Calculated properties

Q: What does SevenNet-0 (machine-learned potential) give for BaIrPtS₅O [P1] (remark: doubtful: the cell and its end members may not have kept one structure)?
A: The excess enthalpy over a mechanical mixture of P312 BaIrPtO₆ and P312 BaIrPtS₆ is 27.06 meV per atom.